Calculated properties

We ran r2SCAN meta-GGA on CsH₂PO₄ (P2₁) and found that its lowest optical phonon frequency at Γ (imaginary shown as negative) is 44.77 cm⁻¹, its mean clamped-ion dielectric constant is 2.313 and its isotropically averaged refractive index n(λ → ∞) is 1.521. In experiments on CsH2PO4 (P21/m), the refractive index is 1.524 (at 589 nm, greatest principal value, optical microscopy).